DFT results

| formula | symmetry | functional | remark | theoretical band gap [eV] |
|---|---|---|---|---|
| β-Ge3N4 | No. 176 | LDA | - | 2.35 |
| Si4C3Ge | No. 38 | r2SCAN+D3(BJ) | - | 0.00 |
| ScZn2Se3F | No. 187 | HSE06 | - | 1.85 |
| Sn6SSe5 | No. 12 | HSEsol | doubtful: the step to a band edge, which was taken from another method's bands, may not hold here | 0.00 |